Computed values

Formula; Case; Method; Remark; Ga 2p XPS binding-energy shift from the element's average in the defect-free film (mean over 38 Ga-occupied sites) [eV]; ΔE_B(Ga 2p) relative to the Ga average in the defect-free film (minimum of 38 Ga sites) [eV]; XPS binding-energy shift of Ga 2p from the gallium average in the defect-free film (highest value among 38 sites where the probed atom is Ga) [eV]; Ga 2p ΔBE spread (1σ over the 38 selected sites that are Ga) [eV]; Mean Ga 2p core-level binding-energy shift over the 30 sites bonded to 3 O (relative to the Ga mean in the defect-free film) [eV]; Mean Ga 2p core-level binding-energy shift over the 7 sites bonded to 4 O (relative to the Ga mean in the defect-free film) [eV]
amorphous InGaZnO4; metal with a share of the trapped electrons at an O vacancy (charge 0); HSE06 ΔSCF on r²SCAN geometries; "not checked against measurements; a learned potential made the glass; some sites may ionize in a larger cell; some sites include a lasting rearrangement of the glass"; -0.44; -1.29; 0.37; 0.36; -0.49; -0.25